DFT results

formula; space group; method; result; measured
trigonal Be₂Ti₄C₅; P-3m1, #164; r²SCAN; "volumetric mass density 4.41 g/cc; decomposition energy (negative if stable) 4 meV/atom; cohesive energy per atom 6.63 eV/atom; D(E_F) 0.11 per eV per atom"; -
sillimanite (Al₂SiO₅); -; r²SCAN; "volumetric mass density 3.24 g/cc; decomposition energy (negative if stable) -1 meV/atom; cohesive energy per atom 6.46 eV/atom"; density = 3.24 g/cm³ (sillimanite, specific gravity)
Y6Sc7Te14; R-3; r²SCAN; "volumetric mass density 5.76 g/cc; decomposition energy (negative if stable) 51 meV/atom; cohesive energy per atom 4.57 eV/atom; D(E_F) 0.63 per eV per atom"; -
trigonal AgMg₂B₃; P-3m1, #164; r²SCAN; "volumetric mass density 4.46 g/cc; decomposition energy (negative if stable) 40 meV/atom; cohesive energy per atom 4.29 eV/atom; D(E_F) 0.22 per eV per atom"; -
Ga2PSe; P-3m1; r²SCAN+rVV10; "volumetric mass density 4.61 g/cc; decomposition energy (negative if stable) 30 meV/atom; cohesive energy per atom 3.64 eV/atom"; -
orthorhombic Sn₃Se₂S; Pnma, #62; r²SCAN+rVV10; "volumetric mass density 5.73 g/cc; decomposition energy (negative if stable) 3 meV/atom; cohesive energy per atom 3.64 eV/atom"; -
Sn17Ge2; P1; r²SCAN; "volumetric mass density 5.59 g/cc; decomposition energy (negative if stable) 146 meV/atom; cohesive energy per atom 3.14 eV/atom; D(E_F) 0.21 per eV per atom"; -
monoclinic TiCuO₃; Cm, #8; r²SCAN+U; "volumetric mass density 5.22 g/cc; decomposition energy (negative if stable) 86 meV/atom"; -
triclinic SiAsS; P-1, #2; r²SCAN+rVV10; "volumetric mass density 3.22 g/cc; decomposition energy (negative if stable) 67 meV/atom; cohesive energy per atom 4.01 eV/atom"; -
cubic Al₄Co₈Fe₃Ti; Pm-3m, #221; r²SCAN; "volumetric mass density 7.13 g/cc; decomposition energy (negative if stable) 12 meV/atom; cohesive energy per atom 4.86 eV/atom; D(E_F) 0.16 per eV per atom"; -
TaBO4; I41/amd; r²SCAN; "volumetric mass density 8.00 g/cc; decomposition energy (negative if stable) -68 meV/atom; cohesive energy per atom 7.18 eV/atom"; density = 7.86 g/cm³ (behierite)
rhombohedral Pd₆Te; R-3m, #166; r²SCAN; "volumetric mass density 11.29 g/cc; decomposition energy (negative if stable) 35 meV/atom; D(E_F) 0.72 per eV per atom"; -
orthorhombic Ga₉Co₃Lu₂; Cmcm, #63; r²SCAN; "volumetric mass density 9.14 g/cc; decomposition energy (negative if stable) -9 meV/atom; cohesive energy per atom 3.89 eV/atom; D(E_F) 0.34 per eV per atom"; -
monoclinic Mo₂SrO₇; P2₁/c, #14; r²SCAN; "volumetric mass density 4.10 g/cc; decomposition energy (negative if stable) 27 meV/atom; cohesive energy per atom 5.76 eV/atom"; -
orthorhombic InGeP; Pmn2₁, #31; r²SCAN+rVV10; "volumetric mass density 4.93 g/cc; decomposition energy (negative if stable) 29 meV/atom; cohesive energy per atom 3.62 eV/atom"; -
monoclinic TaNi₂Gd₃O₉; P2₁/c, #14; r²SCAN+U; "volumetric mass density 8.54 g/cc; decomposition energy (negative if stable) 24 meV/atom"; -